Calculated properties

DFT (PBEsol) predicts that the (110) surface of LaZnAl in C2/m (15.8 Å film) has a surface energy γ of 1.40 J/m2.